Calculated properties

Compound; Symmetry; Method; Maximum on-site magnetic moment [Bohr magnetons]; μ_0M_s [T]; Absolute value of the spin polarization at EF [%]; Energy gain of the FM state over the most stable alternative spin configuration [meV per magnetic atom]
tetragonal Co2U5Ge2N8; I4/mmm; GGA-PBE; 0.68; 0.14; 60; 15
cubic Gd4Mg5Ag7; P-43m; GGA-PBE; 7.04; 0.97; 15; 2